First-principles data

DFT-r2SCAN gives YAu3O6 (yttrium gold oxide) in C2/m a mean distance from the Y site to its 6 nearest neighbours of 2.324 Å.
DFT-r2SCAN predicts that Y6P3As2Bi in C2/m has a mean distance from the Y site to its 6 nearest neighbours of 2.919 Å.